Calculated properties

r2SCAN ΔSCF gives a Zn atom (with a share of the trapped electrons; neighbours O at 1.93, 1.98 and 2.05 Å; nearest metal In at 2.63 Å; 2.48 Å from the defect) at interstitial H (charge -1; as a hydroxyl; nearest metals Zn at 2.5 Å, Zn at 2.5 Å, In at 2.6 Å, In at 2.9 Å and In at 3.1 Å) in amorphous ternary oxide containing indium and zinc in a mole ratio of 1 to 1 (remark: not checked against measurements; a learned potential made the glass; it may ionize in a larger cell; metals trap two of the electrons, and in HSE06 such forms are almost never as stable as charge +1; includes a lasting rearrangement of the glass; without the cell's charged background, about 0.2 eV higher per unit of positive charge) a Zn 2p BE shift vs. mean Zn BE of the defect-free film of -0.09 eV.
r2SCAN ΔSCF gives the nearest metal to an H on metal at an O vacancy holding one H (charge +1) in a-In–Ga–Zn–O with cation ratio In:Ga:Zn = 1:2:1 (remark: not checked against measurements; a learned potential made the glass; without the cell's charged background, about 0.2 eV higher per unit of positive charge; some sites include a lasting rearrangement of the glass) a Zn 2p BE shift vs. the defect-free film's Zn mean (lowest of 4 Zn sites) of -0.27 eV and a Zn 2p BE shift vs. the defect-free film's Zn mean (highest of 4 sites occupied by Zn) of 0.56 eV.